Simulation summary

1. K4WO4Te (Pm): an optimally tuned hybrid with spin-orbit coupling calculated energy band gap 4.1 eV
2. NaMg2B2 (P6_3/mmc): r²SCAN average volume per atom 16 A^3/atom